r²SCAN run on CuAg5As2S8 (C2), at 1 GPa finished: average volume per atom = 21 A^3/atom